Calculated properties

PET-OMAD-S (machine-learned potential) gives a neutral Se monovacancy (VSe) (next to 1 Ti and 2 Zr) in a sheet of ZrTi2Se6 (vs. pure elements, 27 atoms/cell) an E_form of 2.29 eV.
PET-MAD-S 1.6 (machine-learned potential) predicts that Nb replacing Ta (NbTa) (11-fold site) in triclinic Ta5Cu4Ge4 in P-1, No. 2 (substitution level 1/10) has a substitutional energy of -0.28 eV.
DFT-LDA predicts that a neutral Ni interstitial in CaNiCu4 in P-6m2 (36-atom cell) has a density of states N(E) averaged over approximately E_F ± 0.4 eV of 0.400 states/eV per atom.
M06-2X predicts that N replacing O (NO) (site 2 of 3) in orthorhombic ordered Hg0.25Zn0.75O in Pmn21, No. 31 (substitution level 1/16) has a computed width of the largest electronic gap close to E_F of 4.333 eV, a computed highest occupied to lowest unoccupied eigenvalue gap of 4.333 eV, a net spin magnetization integrated over the cell of 1 Bohr magnetons and a largest on-site spin moment of 0.527 Bohr magnetons.
HISS predicts that the (001) surface of SrPtGe in P213 (13.2 Å film) has an E_vac − E_F of 3.31 eV.
r²SCAN+rVV10 gives hexagonal La3Pt2AuIn3 in P-62m, No. 189 a computed band gap of 0.00 eV.
DFT (r2SCAN) gives the (11-20) surface of Cs2LiIrBr6 in P-3m1 (14.9 Å film) an electron affinity (EA) of 3.65 eV.
PET-OMat-S (machine-learned potential) predicts that a neutral Pd vacancy (site 6 of 6) in Pd15CuIn4 in P4/mmm (40-atom cell, from the pure elements) has an E_form of 1.01 eV.
DFT (r2SCAN) gives monoclinic Mg2ZnV2O8 in C2/m, No. 12 a hole eff. mass (directional harmonic avg.) of 1.596 m₀, a shear modulus (VRH average) of 64.07 GPa, an E_Hill of 164.8 GPa, an energy relative to the composition-weighted average of Mg3V2O8 and Zn3V2O8 in their R-3m forms of -1.791 meV/atom, a Hill-averaged Poisson ratio of 0.286 and a longitudinal sound velocity v_l (polycrystalline) of 7.309 km/s.
PET-MAD-S 1.6 (machine-learned potential) gives triclinic Cd2Pb4Sn6Te10SeS in P1, No. 1 a bulk modulus B of 28 GPa.
HSE06+D3(BJ) predicts that orthorhombic ordered ZrI2.5Cl0.5 in Amm2, No. 38 (remark: doubtful) has a computed width of the largest electronic gap close to E_F of 0.773 eV.
DFT (PBEsol) predicts that neutral Hg on the Se site (HgSe) in orthorhombic Cd3HgS3Se in Amm2, No. 38 (supercell size: 32 atoms) has an average outward movement of the atoms coordinating the defect site of 0.194 angstrom and a max. displacement of host atoms of 0.300 angstrom.
DFT (r2SCAN) predicts that a neutral Ni vacancy (next to 2 Fe and 10 Ni) in FeNi7 in I4/mmm (32-atom cell, Fe-rich) has an E_form of 1.63 eV.
DFT (PBEsol) gives monoclinic GaAlB2P4 in Cm, No. 8 an atomic volume of 15.5 Å³ per atom.
r²SCAN+D3(BJ) predicts that monoclinic PdNb2S6 in C2/m, No. 12 has a cell parameter a of 11.80 angstrom, a length of lattice vector b of 3.276 angstrom, a c-axis lattice parameter of 9.938 angstrom, a mass per unit volume of 4.642 g cm⁻³, a mean nearest-neighbor separation of 2.399 angstrom and an angle between the a and c axes of the conventional cell of 115.5 deg.
DFT (r2SCAN) gives neutral Ta on the Sn site (TaSn) in trigonal TaSn2 in P3112, No. 151 (supercell size: 27 atoms) a density of states N(E) averaged over approximately E_F ± 0.4 eV of 0.407 states/eV per atom.